Simulation summary

1. RuIn<sub>2</sub> (P4/mmm, tetragonal): vdW-DF3-opt1 ΔE<sub>f</sub> -0.05 eV/atom
2. Ag<sub>2</sub>CuAsS<sub>4</sub> (I-4, tetragonal): DFT (r2SCAN) ΔE<sub>f</sub> -0.21 eV/atom